{"formula": "(10-10) surface of β-Si3N4 bearing 4.5 NH2 and 4.5 NH per nm², after 1.5 NH2 per nm² were replaced by Cl", "case": "1.32 nm² cell", "xc": "RPBE//r2SCAN+rVV10", "ΔV_vac relative to the unmodified surface, referenced to the bulk-like potential in the slab interior [eV]": 0.59}